Computed values

1. Hf5RhSb2 (#140), (100) surface, 10.9 Å film: HSE06 theoretical electronic band gap 0.0 eV